Crystal & Space group & System & Method & Remark & Result & measured \\
\hline
hexagonal InAlTe3 & P6_3/mmc & - & PET-OMat-S (machine-learned potential) & - & volume 32.5 Å³ per atom & - \\
orthorhombic W2MoVS8 & Pmm2 & +0.75% biaxial strain in the (010) plane & PBE+D3(BJ) & - & a-axis lattice constant 3.174 Å; lattice constant b 11.88 Å; lattice constant c 5.502 Å; density 6.170 g cm⁻³; average nearest-neighbor distance ⟨d_NN⟩ 2.383 Å; minimum first-shell coordination distance d_min of W 2.387 Å & - \\
trigonal CoPd3Ni2Si3 & P3m1 & - & MACE-MPA-0 (machine-learned potential) & - & volume 14.8 Å³ per atom & - \\
tetragonal Mg5Se4Te & I-4m2 & - & PET-OMAD-S (machine-learned potential) & - & incompressibility 43 GPa & - \\
trigonal Se & P3221 & at 6 GPa & r2SCAN+D3(BJ) & without LO-TO splitting & highest phonon wavenumber at q = 0 (without LO–TO splitting) 214 cm^-1 & Se (trigonal, P3121) at ambient pressure: highest zone-centre phonon = 237 cm⁻¹ (A1 Raman) \\
kyanite (Al2SiO5) & P-1 & at 4.5 GPa & r²SCAN & - & maximum first-shell Si–neighbour separation r_max 1.641 Å; volume change -2.208 % & - \\
BiSbS3 & - & two-dimensional structure, -1.5% uniaxial strain in its plane, at right angles to a shortest lattice vector & HSE06@PBE & doubtful & VBM depth below vacuum 6.29 eV & - \\
orthorhombic SrCa2Pd3O6 & Cmmm & - & r²SCAN & - & calculated band gap 0.00 eV & - \\
WSe2 (tungsten diselenide) & - & two-dimensional structure & PET-OMat-S (machine-learned potential) & - & mean in-plane stiffness (2D Young's modulus) 105.5 N/m & - \\
orthorhombic TiTaC2 & Pmmn & +3% shear strain between [001] and [100] & WC & - & density of electronic states g(E) within roughly 0.2 eV on either side of the Fermi level 0.307 states/eV per atom & - \\
monoclinic sodium hydroxide & P2_1/m & +1% biaxial strain in the (001) plane & r²SCAN & doubtful & harmonic mean of the directional hole effective masses 1.506 m₀ & - \\
cubic Zr3N4 (zirconium(IV) nitride) & I-43d & - & MACE-MPA-0 (machine-learned potential) & without LO-TO splitting & highest phonon wavenumber at q = 0 (without LO–TO splitting) 541 cm^-1 & - \\